Co8GeSi7 (R3) by MACE-MPA-0 (machine-learned potential) (remark: without LO-TO splitting) -> top zone-centre optical mode 418 1/cm
α-Ti (P63/mmc), +3.6% shear strain between [0001] and [1-100] by DFT (PBEsol) -> electronic density of states near the Fermi level (within about 0.2 eV) 1.080 states/eV per atom, average Fermi velocity 2.668 10⁵ m/s, energy relative to the unstrained structure 3.234 meV atom⁻¹, stress in shear 1.575 GPa